According to HSE06, a V_Sn× center in HgSeSn in Cmme (24-atom cell) has an electronic DOS in a window of about ±0.4 eV centered on the Fermi energy of 0.206 states/eV per atom.
At the r²SCAN level, GeHfSiTa₂ in Pmc2₁ shows a mean interatomic distance between germanium and its 9 nearest neighbouring atoms of 2.688 Å.